YFe$_4$Si$_2$ (Pnnm), (010) facet by r2SCAN meta-GGA => γ$_{surf}$ 2.03 J m⁻²
L10 CrPt, (100) facet by r2SCAN meta-GGA => γ$_{surf}$ 2.55 J m⁻²